{"compound": "O vacancy in the vicinity of the a-InGaZnO4/a-SiO2 interface (model no. 2)", "system": "1.8 Å into the amorphous SiO2 from interface 1, total charge 0, reaction: Si-Si + HCl → Si-Cl + H-Si", "method": "HSE06 + transition-state theory with a kT/h prefactor", "remark": "one path at one site in one model; may include a change elsewhere in the stack; not checked against measurements", "log10 of the zero-point-corrected forward rate per second (at 125 °C)": 8.5, "log10 of the zero-point-corrected forward rate per second (at 400 °C)": 10.5, "log10 of the zero-point-corrected reverse rate per second (at 125 °C)": -31.6, "log10 of the zero-point-corrected reverse rate per second (at 400 °C)": -13.2}
{"compound": "interfacial O vacancy in the SiO2/Si(001) model 2", "system": "0.3 Å into the amorphous SiO2 from interface 1, total charge +1, reaction: among the atoms of Si-H-Si, a step that breaks Si-H and forms Si-Si and O-H", "method": "HISS + transition-state theory with a kT/h prefactor", "remark": "one path at one site in one model; a more direct path may be much lower; not checked against measurements", "log10 of the zero-point-corrected forward rate per second (at 125 °C)": -21.3, "log10 of the zero-point-corrected forward rate per second (at 400 °C)": -7.1, "log10 of the zero-point-corrected reverse rate per second (at 125 °C)": -7.2, "log10 of the zero-point-corrected reverse rate per second (at 400 °C)": 1.2}
{"compound": "regular Si-O bond near the interface of SiO2 on the polar faces of 4H-SiC", "system": "0.1 Å into the amorphous SiO2 from interface 1, the Si face, (0001), of 4H-SiC against SiO2, total charge 0, reaction: Si-O + H2O → Si-OH + H-O", "method": "r2SCAN + transition-state theory with a kT/h prefactor", "remark": "one path at one site in one model; the bonds that change differ from those named; more than one step, with one saddle converged; not checked against measurements", "log10 of the zero-point-corrected forward rate per second (at 125 °C)": -53.7, "log10 of the zero-point-corrected forward rate per second (at 400 °C)": -26.2, "log10 of the zero-point-corrected reverse rate per second (at 125 °C)": 10.5, "log10 of the zero-point-corrected reverse rate per second (at 400 °C)": 11.7}